Compound & Space group & Method & Static dielectric constant \\
\hline
BaAgF5 & P-1, No. 2 & r2SCAN & 9.1 \\